DFT results

* Au₇CuIn₂Sb₂ in C2/m, neutral copper self-interstitial (Cuᵢ), 24-atom simulation cell, with respect to the elemental phases: r²SCAN (remark: doubtful: the cells may differ in a second way, such as a distortion that only some of them made, so their differences needn't come from the stated change) E_f 0.8 eV